First-principles data

Q: What does r2SCAN+rVV10 give for Fm-3m Cu(100) on a Fd-3m MgAl2O4(100) substrate?
A: The minimum interfacial distance is 1.97 Å.

Q: What does r2SCAN+rVV10 with HSE06 band edges give for Sb(01-12)/phosphorene monolayer (remark: this method failed a lab check: a barrier's change between two contacts, against spectra)?
A: The n-type Schottky barrier height is 0.510 eV and the p-type Schottky barrier height is 1.01 eV.

Q: What does HSE06 with r2SCAN's spin-orbit shift give for a vertical BiOCl/SnSe2 heterostructure of monolayers?
A: The theoretical band gap of SnSe2 is 1.45 eV and the theoretical band gap of BiOCl is 3.51 eV.

Task: estimate the r2SCAN+rVV10 with HSE06 band edges result for a Fm-3m Ag(100) contact to F-43m HfPdSn(100) (remark: this method failed a lab check: a barrier's change between two metals on one substrate).
Answer: n-type Schottky barrier height 0.136 eV and p-type Schottky barrier height 0.445 eV

Task: estimate the r2SCAN+rVV10 result for the interface between Pd(001) and ScPO4(100).
Answer: equilibrium interfacial distance d0 1.97 Å

Task: estimate the r2SCAN+rVV10 result for Cmcm FeAl6(100) on Fm-3m TiC(100).
Answer: work of separation 2.62 J m-2, minimum interfacial distance 2.00 Å and contact potential difference -0.678 eV

Q: What does r2SCAN+rVV10 give for Cr(110) on LiYF4(112) (scheelite structure)?
A: The equilibrium interfacial distance d0 is 1.80 Å.

Q: What does r2SCAN+rVV10 give for Pmc21 InGaN2(010) [wurtzite (10-10)] on a P63mc ZnO(10-10) substrate?
A: The work of separation is 3.22 J m-2, the minimum interfacial distance is 1.97 Å and the interfacial dipole energy is -0.408 eV.

Q: What does r2SCAN+rVV10 give for a vertical In2Se3-oct/GeS heterostructure of monolayers (remark: unreliable, as it has next to no gap)?
A: The areal binding energy is 16.1 meV/Å², the interlayer distance d is 3.24 Å and the interface dipole potential step is 0.246 eV.

Task: estimate the r2SCAN+rVV10 with HSE06 band edges result for P63/mmc Ti2AlN(0001) on Pnma BaCO3(100) (remark: this method failed a lab check: a barrier's change between two metals on one substrate).
Answer: n-type Schottky barrier height 2.05 eV and p-type Schottky barrier height 4.22 eV

Task: estimate the r2SCAN+rVV10 with HSE06 band edges result for a film of I4/mmm SnF4(001) on I-42m Cu2CdSnTe4(001).
Answer: hole barrier from SnF4 into Cu2CdSnTe4 -5.88 eV and electron barrier from Cu2CdSnTe4 into SnF4 -0.849 eV

Task: estimate the r2SCAN+rVV10 result for CaFI on PdS2.
Answer: areal binding energy 11.5 meV/Å², interlayer distance d 3.51 Å and interface dipole potential step -0.0787 eV

Task: estimate the r2SCAN+rVV10 result for Fm-3m Al(110) on P63/mmc TiSe(10-10), fit 2.
Answer: work of separation 0.923 J m-2, minimum interfacial distance 2.36 Å and contact potential difference 0.385 eV

Q: What does r2SCAN+rVV10 with HSE06 band edges give for a P42/mnm Ti2N(210) contact to P41212 MgAs4(100) (remark: this method failed a lab check: a barrier's change between two metals on one substrate)?
A: The n-type Schottky barrier height is 0.617 eV and the p-type Schottky barrier height is 0.786 eV.

Q: What does r2SCAN+rVV10 give for F-43m InSb(110) on a Fd-3m Ge(110) substrate?
A: The work of separation is 1.16 J m-2, the minimum interfacial distance is 2.59 Å and the interfacial dipole energy is -0.438 eV.

Q: What does HSE06 with r2SCAN's spin-orbit shift give for a vertical phosphorene/MoTeSe heterostructure of monolayers?
A: The theoretical band gap of MoTeSe is 1.59 eV and the theoretical band gap of phosphorene is 1.55 eV.

Task: estimate the r2SCAN+rVV10 with HSE06 band edges result for a film of F-43m SiC(110) on R-3m Bi2Se3(0001).
Answer: hole barrier from SiC into Bi2Se3 -0.315 eV and electron barrier from Bi2Se3 into SiC 1.69 eV

Task: estimate the r2SCAN+rVV10 result for I4/mmm Ca4As2O(001) on a R-3m Bi2Te3(0001) substrate.
Answer: work of separation 0.432 J m-2, minimum interfacial distance 3.16 Å and interfacial dipole energy -0.797 eV

Task: estimate the r2SCAN+rVV10 with HSE06 band edges result for a vertical WTe2/SnSe heterostructure of monolayers (remark: this method failed a lab check: barrier for holes).
Answer: hole barrier from SnSe into WTe2 0.0589 eV

Task: estimate the r2SCAN+rVV10 result for Cmcm ScSi(010) on P-43m Cu3NbS4(110).
Answer: minimum interfacial distance 2.32 Å and interfacial dipole energy -3.28 eV

Task: estimate the r2SCAN+rVV10 with HSE06 band edges result for a Fm-3m ZrN(100) contact to Fm-3m LiI(100), fit 2 (remark: this method failed a lab check: a barrier's change between two metals on one substrate).
Answer: n-type Schottky barrier height 0.914 eV and p-type Schottky barrier height 4.05 eV

Q: What does r2SCAN+rVV10 with HSE06 band edges give for a film of Fm-3m PbS(100) on Pnma SrZrO3(010)?
A: The hole barrier from PbS into SrZrO3 is 2.91 eV and the electron barrier from SrZrO3 into PbS is -1.95 eV.

Q: What does r2SCAN+rVV10 with HSE06 band edges give for a film of P-421m AgYTe2(001) on P41212 SiO2(001)?
A: The hole barrier from AgYTe2 into SiO2 is 4.01 eV and the electron barrier from SiO2 into AgYTe2 is -2.10 eV.

Q: What does a dielectric-dependent hybrid + SOC give for the LaInO3/PbZrO3 interface grown on NdScO3(001) (remark: this method failed a lab check: barrier for electrons)?
A: The electron barrier from LaInO3 into PbZrO3 is -1.02 eV.